Calculated properties

According to r2SCAN with HSE06 band edges, Mn replacing Li (Mn_Li) in LiTa3O8 (lithium tantalum oxide) [C2/c] (remark: further charges may be stable) has an emission width at 300 K (electron capture at charge +2) of 0.71 eV.